Computed values

Formula; Symmetry; Theory; Reflectance (450 nm) [%]; Reflectance (550 nm) [%]; Reflectance (633 nm) [%]; Reflectance (650 nm) [%]
Mn2Co4Ga2C; I4/mmm; r²SCAN; 49; 50; 48; 48
Zr₂ScN₃; Immm; r²SCAN; 10; 86; 91; 91
In₄Sc; I4/m; r²SCAN; 72; 70; 68; 68
Ta2Pd6Pt; C2/m; r²SCAN; 54; 54; 56; 56
Pt₇MgSr₂P₃; I4̄m2; r²SCAN; 46; 54; 57; 59
CuEr₂Ge₆; Amm2; r²SCAN; 60; 63; 64; 64
SnHgSr; P6₃mc; r²SCAN; 60; 67; 67; 67
Ga₂Cu₂Hf; I4/mmm; r²SCAN; 38; 49; 47; 47
AlGaIrCa; C2/m; r²SCAN; 44; 51; 59; 60
Zn₂AgTi; Fm3̄m; r²SCAN; 39; 48; 48; 48
ZrHfO; P2₁/c; r²SCAN; 47; 46; 46; 47
CuLaSbO; P4/nmm; r²SCAN; 36; 23; 15; 13
Al₂ZnHf₂; C2/m; r²SCAN; 44; 50; 51; 52
Fe₅Mn₃; Cmmm; r²SCAN; 53; 60; 59; 59
Cr₄VTa; F4̄3m; r²SCAN; 61; 68; 66; 67
InZn₁₀Ca; Pmmm; r²SCAN; 75; 73; 75; 75